First-principles data

formula, symmetry, system, theory, remark, heat of formation [eV per atom]
PbSiC2, P3m1, P3m1 order with 38% unlike pairs, r2SCAN+D3(BJ), doubtful: it includes the strain energy of another functional's geometry, 0.76